Simulation summary

| crystal | symmetry | system | method | result |
|---|---|---|---|---|
| Sr2PtCu | P63/mmc, #194 | (0001) in-plane biaxial strain of +3%, no out-of-plane cell relaxation | r2SCAN+SOC | mean density of states in a window of roughly ±0.2 eV centred on E_F 0.667 states/eV per atom; strain energy E_s 18.37 meV per atom; mean biaxial stress (tension positive) 2.828 GPa |
| La5Ag4Sn | P4/mmm | +2.25% shear strain between [110] and [001] | BLYP | mean density of states in a window of roughly ±0.2 eV centred on E_F 1.164 states/eV per atom; strain energy E_s 0.707 meV per atom; τ 0.346 GPa |
| Ta4VPd | Amm2, #38 | - | LDA | mean density of states in a window of roughly ±0.2 eV centred on E_F 0.905 states/eV per atom |
| In3Sb2As | I4/mmm, #139 | +1.6% [110] uniaxial strain, lateral dimensions fixed | PBEsol | mean density of states in a window of roughly ±0.2 eV centred on E_F 0.560 states/eV per atom; strain energy E_s 1.781 meV per atom; uniaxial tensile stress (negative in compression) 1.842 GPa |
| Ca2IrZnC | P4/mmm | at 20 GPa | SCAN | mean density of states in a window of roughly ±0.2 eV centred on E_F 0.415 states/eV per atom |
| Hf2IrGe2 | P4/mbm | on the lattice of Ta2IrGe2 | vdW-DF2 | mean density of states in a window of roughly ±0.2 eV centred on E_F 0.477 states/eV per atom |
| ScRhGe | P-62m, #189 | -1.6% strain applied along the [11-20] axis | r2SCAN+rVV10 | mean density of states in a window of roughly ±0.2 eV centred on E_F 0.340 states/eV per atom; strain energy E_s 2.732 meV per atom; uniaxial tensile stress (negative in compression) -3.435 GPa |
| Hf6RhPb2 | P-62m | - | r2SCAN+rVV10 | mean density of states in a window of roughly ±0.2 eV centred on E_F 0.700 states/eV per atom |
| ZrMnGe | I4/mmm | +1.5% uniaxial strain along [001] | SCAN | mean density of states in a window of roughly ±0.2 eV centred on E_F 0.724 states/eV per atom; spin polarisation near the Fermi level -31.17 %; max. atomic spin moment m_s 2.703 μ_B |
| ZrAu3 | Pmmn, #59 | - | HSE06 | mean density of states in a window of roughly ±0.2 eV centred on E_F 0.389 states/eV per atom |
| V5RuGe2 | P-4m2, #115 | -1.6% strain applied along the [100] axis | HSE03 | mean density of states in a window of roughly ±0.2 eV centred on E_F 0.415 states/eV per atom; strain energy E_s 3.712 meV per atom; uniaxial tensile stress (negative in compression) -5.849 GPa |
| HfAu8 | I4/mmm, #139 | - | TM | mean density of states in a window of roughly ±0.2 eV centred on E_F 0.478 states/eV per atom |